{"compound": "TiSe2", "space_group": "R-3m, rhombohedral", "system": "wavelength: 700, thickness: 10", "method": "r2SCAN+D4", "spectral reflectance at 700 nm [%]": 53, "quasi-static Q_LSPR (−ε1/ε2) at 700 nm": 0.33, "perceptual lightness L*": 62, "CIELAB red–green component": 19, "CIELAB b*": 8, "metric chroma (C*)": 21}